Simulation summary

* Ga5Au2Ca [Immm]: r²SCAN CIE L* 86, CIE 1976 a* coordinate 0.00, CIELAB b* 1, C* (CIELAB color) 1
* Ba2Cu(PO4)2 [C2/m]: r²SCAN heat of formation -2.7 eV atom⁻¹
* Co6WTa [P-6m2]: r²SCAN heat of formation 0.0 eV atom⁻¹
* MoTbO4Cl [C2/m]: r²SCAN V/N 17 A^3/atom
* In2Pd2HfScLi2 [P-4m2]: r²SCAN wavelength of the dip in R(λ) 510 nm, R at the reflectance dip 42 %
* SnIn4Rh5 [P4/mmm]: r²SCAN mean interband ε″ (800–2500 nm) 17
* CsLa3F10 [Fm-3m]: r²SCAN ratio of bulk modulus to shear modulus 2.30, longitudinal wave speed cL 4.81 km s⁻¹, transverse elastic wave velocity vt 2.52 km s⁻¹, average elastic wave velocity vm 2.82 km s⁻¹, Debye temperature θD 327 K, κ_min 0.83 W/mK
* BaMgAu2Al [I-4m2]: r²SCAN V/N 24 A^3/atom
* calcium indate [Pnma]: r²SCAN electric field gradient (EFG) Vzz at calcium nuclei 0.97 ×10²¹ V/m², quadrupole asymmetry parameter for calcium 0.47, modulus of the calcium nuclear quadrupole coupling e²Qq/h 0.961 MHz, frequency of the uppermost Ca NQR line 0.201 MHz
* HfLa3K3Se8 [R-3m]: r²SCAN+rVV10 conduction-band effective mass 0.68 m0
* CrSc2SbO8 [Cmmm]: r²SCAN+U mean local plus induced spin moment per Cr atom 1 Bohr magnetons
* Al2IrRh [Fm-3m]: r²SCAN shortest Ir–Al distance 2.59 Å, shortest Rh–Al distance 2.59 Å